DFT results

With HSE06 on r2SCAN geometries, we obtain for a Ga atom (bonded to 5 O; 3.49 Å from the defect) at interstitial H (charge -1; as H on metal; nearest metals Zn at 1.7 Å, Ga at 1.7 Å, Zn at 2.8 Å, Ga at 3.1 Å and Ga at 3.1 Å) in amorphous gallium-zinc oxide (5:1 Ga:Zn) (remark: such values missed their lab check; a learned potential made the glass; usually not the lowest form at this charge) a quadrupole coupling C_Q of ⁷¹Ga of -15.0 MHz.
With HSE06 on r2SCAN geometries, we obtain for a Zn atom (bonded to 5 O; 3.76 Å from the defect) at an O vacancy (charge +2; the missing O was bonded to 2 In, 1 Ga and 1 Zn; nearest metals In at 2.3 Å, In at 2.6 Å, Zn at 2.7 Å, Ga at 2.7 Å and In at 3.4 Å) in amorphous In-Ga-Zn oxide (In:Ga:Zn = 2:3:1) (remark: such values missed their lab check; a learned potential made the glass) a quadrupole coupling C_Q of ⁶⁷Zn of 27.2 MHz.
Calculations on interstitial Cu at the Σ7 (21-30) twin boundary in WC-type TaN (solute coverage of one atom per 0.90 nm²) with RPBE (remark: not checked against measurements; it's nearly two separate defects in one place; the fracture surfaces are metastable; the cut leaves faces that lie above the crystal's plain ones) yield a Rice-Wang change in the work of separation per solute atom (negative if embrittling) (solute at its most stable site on either fracture surface) of -2.12 eV.
Calculations on a Cl atom (bonded to Ti; one of 2 alike) of intact adsorbed TiCl4 on bare GaAs(110) (coverage 0.74 per nm²) with HSE06 ΔSCF on r2SCAN+rVV10 geometries (remark: its lab check passed, but had no case like this) yield a core-level Cl 2p3/2 binding energy (from the vacuum level of the adsorbate-free surface, calibrated to one measured line) of 203.31 eV.
Calculations on Si diffusion along the Σ7 (321)[-111] symmetric tilt grain boundary in bcc Mo with RPBE (remark: the same calculation in r2SCAN missed its lab check) yield an energy of the substitutional Si above the most stable state of Si there of 0.00 eV, an energy of the pair of substitutional Si and a vacancy on Mo sites above the most stable state of Si there of 1.20 eV and an energy of the Si interstitial or interstitialcy above the most stable state of Si there of 0.77 eV.
Calculations on an O atom (bonded to 2 In and 1 Ga; 3.41 Å from the defect) at an O vacancy (charge +2; the missing O was bonded to 1 In and 2 Ga; nearest metals In at 2.4 Å, Ga at 2.9 Å, In at 3.3 Å, Ga at 3.4 Å and Ga at 3.5 Å) in amorphous indium-gallium oxide (1:1 In:Ga) with DFT (r2SCAN) (remark: such values missed their lab check; a learned potential made the glass; includes a lasting rearrangement of the glass) yield a quadrupole coupling C_Q of ¹⁷O of 6.23 MHz and a field-gradient asymmetry η of 0.63.
With DFT (r2SCAN), we obtain for the tetragonal Ti2N(100) surface (No. 136) (anti-rutile-type structure, 19.7 Å slab, with a stepped cut in a cell of 3.02 × 9.87 Å, on one of the slab's two faces, for the Ti atom 1.67 Å below the outermost atom) (remark: r2SCAN probably overstates the clean faces' magnetism) a Bader charge of 0.77 e, a shortest Ti-N distance of 1.98 Å and an atomic magnetic moment of 0.32 μB.
With ωB97M-V/SMD//B3LYP-D4, we obtain for the aqueous cleavage of the Sn-O bond of Sn(OH)3-OSn(OH)3 (a cluster model of SnO2) by HF2⁻ (no further explicit waters, etchant at 1 mol/L, a path on which the metal first binds the new group) (remark: this method missed its lab check; the metal has fewer neighbors than in many solids, so may react far more easily than its film; the metal may hold too few waters; with so few waters the barrier may be far off; ωB97M-V's barriers on metals are below measured ones; forms with a further bridge, which can be much lower, were left out) a Gibbs energy barrier at 25 °C (largest rise from the reactants or any minimum reached first) of 52.7 kJ/mol and a log10 of the Eyring rate per bond in s⁻¹ (25 °C, 1 mol/L of etchant) of 3.6.
Calculations on the ligand transfer F* + AlCl(CH3)2 → CH3* + AlFCl(CH3), which hands CH3 to a top Al atom (originally bonded to 6 F; already with 1 CH3 in place of as many F) on six-coordinate site of α-AlF3(01-12) (A = 1.92 nm² per surface cell) with r2SCAN+rVV10 (remark: the product has a lower form) yield a length of the new C-Al bond in the product of 1.95 Å.
With PBEsol on rescaled r2SCAN geometries (VASP), we obtain for O on Si's site at the double Shockley stacking fault (6,2) on (0001) in hexagonal SiC (No. 186) (4H host, Zhdanov sequence running toward the Si-terminated surface, 0 charge state, energy zero at its bulk hexagonal site) (remark: not checked against measurements) a site energy (0.9 Å from the fault's middle towards the anion face, in cubic stacking) of -0.001 eV and a site energy (1.6 Å from the fault's middle towards the cation face, in cubic stacking) of -0.002 eV.
With hybrid DFT (HSE06), we obtain for Mn on In's site in zinc-blende InP (F-43m) (net spin 4 μB at charge 0 and 5 μB at charge -1) (remark: depends on the cell's size; such values missed their lab check) a relaxation energy (charge 0, from the geometry of charge -1) of 0.06 eV, a Huang Rhys factor (charge 0, from the geometry of charge -1) of 2.8, an effective phonon energy (charge 0, along the 0/-1 configuration coordinate) of 13 meV, a relaxation energy (charge -1, from the geometry of charge 0) of 0.07 eV, a Huang Rhys factor (charge -1, from the geometry of charge 0) of 3.3 and an effective phonon energy (charge -1, along the 0/-1 configuration coordinate) of 16 meV.
Calculations on the point defect Ca_Al in alpha-Al2O3 (charge +2, spin 3/2, about C3 symmetry, nucleus: Al with 6 O at 1.80 to 2.13 Å, 2.13 Å from the atom with the most spin, mean of 3 alike) with r2SCAN on HSE06 geometries (remark: the ground state is unsure; the isotropic part lacks core polarization) yield an isotropic ²⁷Al hyperfine coupling a of -6.51 MHz and an axial ²⁷Al hyperfine coupling b (A∥ = a + 2b) of 0.16 MHz.
Calculations on a free-standing (110) film of 4 cation layers cut from rutile (P42/mnm) TiO2 (2×1 cell, with 1 × (O replaced by 2 Cl) on each face per 38 Å² cell) with HSE06 on r2SCAN+rVV10 geometries (remark: this method missed its lab check; the k-mesh can miss a band edge) yield an ionisation energy (from the bulk band edge, mean of both faces) of 8.86 eV.
With hybrid DFT (HSE06), we obtain for Sr on Al's site in wurtzite AlN (P63mc) (charge 0, spin 1/2, about Cs symmetry, nucleus: Al with 4 N at 1.87 to 1.90 Å, 3.19 Å from the atom with the most spin) a quadrupole coupling eQVzz/h of ²⁷Al of 2.17 MHz, a field-gradient asymmetry η of 0.71 and a net spin on the atom (in its Voronoi cell) of -0.001 electrons.
Calculations on the aqueous oxidation of the Si-Sb bond of SiH2(OH)-SbH2 (a cluster model of antimony-doped silicon) by peracetic acid with HF (one-step oxidation mechanism, with 3 additional explicit waters, etchant as a preformed complex at 1 M) with ωB97M-V/C-PCM//B3LYP-D4 (remark: this method missed its lab check; the change with temperature is unreliable) yield a log10 of the Eyring rate per bond in s⁻¹ (80 °C, 1 mol/L of preassociated etchant) of -0.8.
With r2SCAN+rVV10 on rescaled r2SCAN geometries, we obtain for the point defect N_i in orthorhombic Mo2C (No. 60) (N at its most stable position, relative to N2 gas) (remark: not checked against measurements; the lowest interstitial has a host atom off its site, which may take a high barrier to reach; in the undisturbed crystal it would dissolve less, bind to vacancies more strongly and perhaps move faster) a solution energy (without zero-point energy) of 0.49 eV and a solution energy (with zero-point energy from r2SCAN) of 0.50 eV.